First-principles data

At the r2SCAN level, Co2Ag2Cu(11-20) (R3m) (5.3 Å film) (remark: doubtful) shows a spin polarization near the Fermi level of -43.29 %.

At the HSE06 level, the (001) surface of CrAl12 (Im-3) (7.5 Å film) (remark: doubtful) shows a spin polarization near the Fermi level of 26.13 %.

According to vdW-DF-C09, a neutral Mn-on-Pd antisite defect (Mn_Pd) in SrPdMnGe2 (I-4m2) (25-atom cell) (remark: doubtful: the run may have ended in a false, metastable or unconverged electronic or spin state) has a spin polarization near the Fermi level of -0.99 % and a total spin moment m_s of the cell of 20.12 μ_B.

According to r2SCAN, the neutral Sr vacancy (V_Sr) (site 2 of 2) in Sr3Fe2SnO9 (P-3) (45-atom cell) (remark: doubtful) has a spin polarization near the Fermi level of 34.02 %.

At the WC level, Pd2NiF8(100) (C2/m) (8.9 Å film) (remark: not the ground state; doubtful) shows a spin polarization near the Fermi level of -30.07 %.

According to r2SCAN, CrSnO2 (P63/mmc) has a spin polarization near the Fermi level of 9.19 % and a maximum atom-resolved spin moment of 2.628 μ_B.

At the HSE06 level, the (100) surface of BaMnFeAs2 (I-4m2) (7.9 Å film) (remark: doubtful) shows a spin polarization near the Fermi level of 20.46 %.

At the r2SCAN level, Fe5Ni6Ge(001) (Immm) (5.2 Å film) (remark: doubtful) shows a spin polarization near the Fermi level of -57.72 %.

According to r2SCAN, TaVPd2 (P4mm) has a spin polarization near the Fermi level of 30.58 % and a maximum atom-resolved spin moment of 0.723 μ_B.

According to MS0, a (0001) thin film of Pt2Cu (about 13 Å thick, with Ni for the outermost Pt) has a spin polarization near the Fermi level of -26.69 % and a maximum atom-resolved spin moment of 0.984 μ_B.

According to BEEF-vdW, VMoRu(100) (P4/nmm) (4.5 Å film) has a spin polarization near the Fermi level of 23.34 % and a maximum atom-resolved spin moment of 1.259 μ_B.

According to vdW-DF2, NdCoSb2 (P4/nmm) (remark: doubtful: the cells may be in different spin or electronic states, so their differences needn't come from the stated change) has a spin polarization near the Fermi level of 74.45 %.